First-principles data

Rb$_{2}$LiYF$_{6}$ [No. 225]; r2SCAN meta-GGA (remark: without LO-TO splitting); top optical phonon: 487 cm-1
Pt$_{3}$CdGa$_{2}$ [No. 191]; r2SCAN meta-GGA; energy of formation: -0.60 eV/atom
Rb$_{2}$PbGeBr$_{6}$ [No. 7]; DFT (PBE); density: 3.99 g/cm³; energy above competing phases: 3 meV/atom; cohesive energy: 2.85 eV/atom
GaSeBr [No. 156]; r²SCAN with spin-orbit coupling; spin splitting at the valence edge in r2SCAN: 0.000 meV; Rashba coefficient of the valence edge in r2SCAN: 0.00 eV Å; spin splitting at the conduction edge in r2SCAN: 6 meV; Rashba coefficient of the conduction edge in r2SCAN: 0.37 eV Å; share of the conduction edge's spins on one axis in r2SCAN: 50 %
ZrI$_{2}$ [No. 160]; r²SCAN+rVV10; electron mass in the lightest direction: 0.516 mₑ; electron mass in the heaviest direction: 0.634 mₑ; density-of-states mass of the electrons: 1.903 mₑ; electrons' distance to the next band at their edge: 1.11 eV; hole mass in the lightest direction: 0.413 mₑ; hole mass in the heaviest direction: 41.474 mₑ
KInMo2O8 [P-3m1], no spin; r2SCAN meta-GGA; density: 3.70 g/cm³; cohesive energy: 5.24 eV/atom
CsNaSe [No. 129]; the Bethe-Salpeter equation (on r²SCAN's bands); binding energy of the lowest singlet exciton by the Bethe-Salpeter equation: 0.306 eV; height of the first bright exciton above the lowest singlet: 0.000 meV; separation of the lowest singlet from the first that isn't dark: 0.000 meV; total oscillator strength of the first bright exciton: 1.29 per nm³; best-polarised oscillator strength of the first bright exciton: 1.9 per nm³
Y$_{2}$BiPo [No. 166]; phonons alone in r²SCAN, at 300 K; mean free path of electrons at 300 K in r2SCAN: 6.8 nm
CrWHS$_{4}$ [No. 156]; r²SCAN+rVV10; density: 5.26 g/cm³; cohesive energy: 4.53 eV/atom
Ra$_{3}$Al$_{2}$Sn$_{2}$ [No. 71]; r2SCAN meta-GGA; volume: 38.6 Å³/atom
Rb2Cu2TiSe4 [C222]; HSE06 with spin-orbit coupling; excess of the least direct gap over the band gap by HSE06 with spin-orbit coupling: 0.29 eV; narrowing of HSE06's band gap by spin-orbit coupling: 0.00 eV
Tl$_{2}$ZnSe$_{2}$ [No. 115]; r²SCAN+rVV10; energy of formation: -0.52 eV/atom